Simulation summary

- Ru(chd)(CO)3-dosed a-HfO2, 6.7 OH/nm², i.e. Ru(chd)(CO)3 → Ru(chd)(CO)2* + CO, reaction Ru(chd)(CO)2* + H2 → Ru(chd)(CO)2(H2) (which leaves the surface), 1.19 nm² slab cell, gas phase at 10 Pa: transition-state theory on optB88-vdW//r2SCAN+rVV10 (remark: not checked against measurements; one patch of a glass that a learned potential made) log10 of the net turnover frequency in s⁻¹ at 150 °C, neglecting competing reactions -3.4, log10 of the net turnover frequency in s⁻¹ at 250 °C, neglecting competing reactions -1.2, log10 of the net turnover frequency in s⁻¹ at 350 °C, neglecting competing reactions 0.2, log10 of the net turnover frequency in s⁻¹ at 450 °C, neglecting competing reactions 0.9